DFT results

Compound & Symmetry & Functional & Remark & Mixing energy relative to Al$_4$CO$_4$ and Al$_4$CS$_4$ in the Cmc21 structure [meV per atom] \\
\hline
Al$_4$CS$_2$O$_2$ & Cmc2$_1$, #36 & r²SCAN & doubtful: the cell and its end members may not have kept one structure & 115.4 \\